Calculated properties

Tl2NbIO6 (R3m) by r²SCAN (remark: doubtful: the cell and its end members may not have kept one structure) -> excess enthalpy over a mechanical mixture of R3m TlIO3 and R3m TlNbO3 81.50 meV atom⁻¹